First-principles data

Ni2FeF7 (space group C2221, no. 20) / r2SCAN+U / largest atomic magnetic moment 4.04 μB / net magnetization 0.00 T / energetic preference for ferromagnetism over the lowest-lying alternative ordering -51 meV per magnetic atom
VPdAu (space group Imm2, no. 44) / LDA / enthalpy of formation -0.2 eV per atom
Ga2SiTe5 (space group C2/m, no. 12) / r2SCAN+rVV10 / density ρ 5.09 g/cc / signed distance to the hull of all other phases (positive above) 65 meV atom⁻¹ / E_coh 3.13 eV per atom
NiPd2O3 (space group Pmna, no. 53) / r2SCAN+U / enthalpy of formation -0.8 eV per atom
Sc3ZrN (space group P-3m1, no. 164) / r²SCAN (remark: the magnetic order is undecided) / largest atomic magnetic moment 0.42 μB / net magnetization 0.00 T / magnitude of the spin polarisation P at the Fermi energy 0.00 % / energetic preference for ferromagnetism over the lowest-lying alternative ordering -1 meV per magnetic atom
Cs2ZnSn (space group P3121, no. 152) / r²SCAN / density ρ 4.14 g/cc / signed distance to the hull of all other phases (positive above) 50 meV atom⁻¹ / E_coh 1.72 eV per atom
Li2Ti3VN6 (space group C2/m, no. 12), double counting: following, bands: pbesol, kelvin: 600 / PBEsol+DMFT at 600 K / DMFT magnetic-ion character of the band-edge states (lesser of the two edge values, 0 if there is no gap or a broad band defines it) 0.00 %
La8Rh13C6 (space group P1, no. 1), NM calculation / r²SCAN / calculated VBM–CBM gap 0.0 eV
Nb6WBi(312) slab (space group Pm-3, no. 200) / r²SCAN / surface energy per unit area 2.3 J/m^2
Cu2TiO5 (space group C2/m, no. 12) / r²SCAN / largest atomic magnetic moment 0.82 μB / net magnetization 0.00 T / energetic preference for ferromagnetism over the lowest-lying alternative ordering -114 meV per magnetic atom
HfNb2O7 (space group Cm, no. 8) / r2SCAN+rVV10 / net magnetization 0.0 μB per atom
MnTiO2(OH)2 (space group Fdd2, no. 43) / r2SCAN+U / maximum altermagnetic splitting ΔE_max 0.14 eV / mean altermagnetic spin-splitting energy ⟨ΔE⟩ 0.028 eV / stabilization energy of the best altermagnetic state over the best non-altermagnetic state 4.4 meV per magnetic atom
K2Sr6CrTi4Os3O24 (space group R-3m, no. 166) / r2SCAN+U / energy gain ΔE of the lowest spin order identified, collinear or noncollinear, vs. the candidate's own order 2.4 meV per magnetic atom / frozen-geometry noncollinear (NCL) energy gain 2.2 meV per magnetic atom / spin-spin angle θij of the nearest noncollinear pair 157 ° / stabilisation energy of non-collinear magnetic order with respect to the lowest-energy collinear order 2.4 meV per magnetic atom / energy lowering from the most stable planar or collinear to a non-coplanar spin structure 0.0 meV per magnetic atom / energy of the FM state above the lowest magnetic order (collinear or noncollinear) 184 meV per magnetic atom
ScPtAs (space group F-43m) / r2SCAN+rVV10 / mean atomic volume 19 Å^3/atom
Cu2TaO3 (space group P2/c, no. 13) / r²SCAN / enthalpy of formation -1.9 eV per atom
TiW2O7 (space group Pc, no. 7) / r2SCAN+U+rVV10 / density ρ 7.52 g/cc / signed distance to the hull of all other phases (positive above) 45 meV atom⁻¹